First-principles data

compound  system  method  remark  adsorption energy (negative if bound) [eV]
α-cristobalite SiO2(101) (4.9 single silanols per nm²) with adsorbed Ga2Cl6  associative (non-dissociative) adsorption at 0.61 nm⁻²  ωB97M-V//r2SCAN+rVV10  the same calculation in r2SCAN+rVV10 missed its lab check; partly dissociated, with a bond stretched by over 18%  -1.19
SiH3Cl/Si(111):H, with each top-layer Si bonded to a single H  associative (non-dissociative) adsorption at 0.87 nm⁻²  RPBE-D3//r2SCAN+rVV10  not checked against measurements  -0.21
Si2Cl6 adsorbed on bare monoclinic HfO2(-111)  coverage 0.76 per nm², intact  RPBE-D3//r2SCAN+rVV10  not checked against measurements; at best metastable, as a reacted form is lower in r2SCAN+rVV10  -1.67